Simulation summary

Task: estimate the r2SCAN on HSE06 geometries result for a magnesium–zinc defect pair (Mg_Al–Zn_Al) in 2H-AlN (charge 0, spin 1, about Cs symmetry, nucleus: N with 3 Al at 1.86 to 1.89 Å and 1 Zn at 1.93 Å, 3.18 Å from the atom with the most spin, mean of 2 alike) (remark: in a test radical the isotropic part was over 25% off the all-electron value).
Answer: isotropic ¹⁴N hyperfine coupling a 3.80 MHz and axial ¹⁴N hyperfine coupling b (A∥ = a + 2b) 2.44 MHz